First-principles data

tetragonal NbAcO<sub>4</sub> (001) surface (space group I4<sub>1</sub>/a, no. 88) / band alignment (HSE06, as a correction to r²SCAN) / conduction-band discontinuity ΔE<sub>C</sub> relative to cubic SiC at the HSE06 level: 2.53 eV / HSE06 valence band offset (hole barrier) from cubic SiC: 1.29 eV / HSE06 barrier height min(Φ<sub>e</sub>, Φ<sub>h</sub>) from SiC (cubic) for the most stable surface orientation: 1.29 eV
monoclinic MoLu<sub>2</sub>O<sub>6</sub> (42-1) surface (space group C2/c, no. 15), atoms: as cut, against: SiC / band alignment (HSE06, as a correction to r²SCAN) / conduction-band discontinuity ΔE<sub>C</sub> relative to cubic SiC at the HSE06 level: 0.58 eV / HSE06 valence band offset (hole barrier) from cubic SiC: 0.64 eV / HSE06 minimum band offset with respect to cubic SiC: 0.58 eV
Ba3La4O9 (space group R3), (02-21) surface / band alignment (HSE06, as a correction to r²SCAN) (remark: a learned potential puts a cut that couldn't be used 0.19 J/m² lower) / conduction-band discontinuity ΔE<sub>C</sub> relative to cubic SiC at the HSE06 level: 4.74 eV / HSE06 valence band offset (hole barrier) from cubic SiC: -2.56 eV / HSE06 barrier height min(Φ<sub>e</sub>, Φ<sub>h</sub>) from SiC (cubic) for the most stable surface orientation: -2.56 eV
VInO<sub>4</sub>-I (110) surface / band alignment (HSE06, as a correction to r²SCAN) / conduction-band discontinuity ΔE<sub>C</sub> relative to cubic SiC at the HSE06 level: 1.17 eV / HSE06 valence band offset (hole barrier) from cubic SiC: 1.28 eV / HSE06 barrier height min(Φ<sub>e</sub>, Φ<sub>h</sub>) from SiC (cubic) for the most stable surface orientation: 1.17 eV
triclinic ordered Hf<sub>0.75</sub>Zr<sub>0.25</sub>O<sub>2</sub> (11-2) surface (space group P-1, no. 2) / band alignment (HSE06, as a correction to r²SCAN) / conduction-band discontinuity ΔE<sub>C</sub> relative to cubic SiC at the HSE06 level: 2.01 eV / HSE06 valence band offset (hole barrier) from cubic SiC: 1.33 eV / HSE06 barrier height min(Φ<sub>e</sub>, Φ<sub>h</sub>) from SiC (cubic) for the most stable surface orientation: 1.33 eV
rhombohedral Ti<sub>3</sub>La<sub>4</sub>O<sub>12</sub> (0001) surface (space group R-3, no. 148) / band alignment (HSE06, as a correction to r²SCAN) / conduction-band discontinuity ΔE<sub>C</sub> relative to cubic SiC at the HSE06 level: 2.86 eV / HSE06 valence band offset (hole barrier) from cubic SiC: -0.44 eV / HSE06 barrier height min(Φ<sub>e</sub>, Φ<sub>h</sub>) from SiC (cubic) for the most stable surface orientation: -0.44 eV
monoclinic VLuO<sub>4</sub> (110) surface (space group C2/m, no. 12) / band alignment (HSE06, as a correction to r²SCAN) / conduction-band discontinuity ΔE<sub>C</sub> relative to cubic SiC at the HSE06 level: 1.49 eV / HSE06 valence band offset (hole barrier) from cubic SiC: 1.10 eV / HSE06 barrier height min(Φ<sub>e</sub>, Φ<sub>h</sub>) from SiC (cubic) for the most stable surface orientation: 1.10 eV
monoclinic TlHPO<sub>3</sub> (100) surface (space group P2<sub>1</sub>/c, no. 14) / band alignment (HSE06, as a correction to r²SCAN) / conduction-band discontinuity ΔE<sub>C</sub> relative to cubic SiC at the HSE06 level: 2.68 eV / HSE06 valence band offset (hole barrier) from cubic SiC: -0.39 eV / HSE06 barrier height min(Φ<sub>e</sub>, Φ<sub>h</sub>) from SiC (cubic) for the most stable surface orientation: -0.39 eV